First-principles data

r²SCAN predicts that hexagonal Ca<sub>7</sub>H<sub>12</sub>Cl<sub>2</sub> (space group #174) has a maximum phonon frequency of 1168 cm-1, an average phonon frequency ⟨ω⟩ of 588 cm-1, a Debye temperature θ<sub>D</sub> from the average phonon frequency of 1128 K, a largest gap in the vibrational density of states (VDOS) of 311 cm-1, a zero-point energy (ZPE) of 109.4 meV per atom and a specific heat c<sub>v</sub> at 298 K of 0.802 J/g·K.
r²SCAN with spin–orbit coupling gives n-type conduction in 1T-TiS<sub>2</sub> (remark: The undoped crystal's own electrons and holes change the coefficient by 10 μV/K or more up to 10¹⁹ per cm³ at 300 K, up to 10²⁰ at 600 K and up to 10²¹ at 900 K, and the second set's often at heavier doping and lower temperature too. Those values, of which some even have their sign reversed, hang on the gap, and on giving electrons and holes the same relaxation time. r2SCAN usually makes a gap too narrow. HSE06 gives these bands a gap of 0.57 eV) a Seebeck coefficient at 600 K and a carrier concentration of 1e+18 cm⁻³ of 64 μV/K, a Seebeck coefficient at 600 K and a carrier concentration of 1e+19 cm⁻³ of 31 μV/K, a Seebeck coefficient at 600 K and a carrier concentration of 1e+20 cm⁻³ of -184 μV/K and a Seebeck coefficient at 600 K and a carrier concentration of 1e+21 cm⁻³ of -130 μV/K.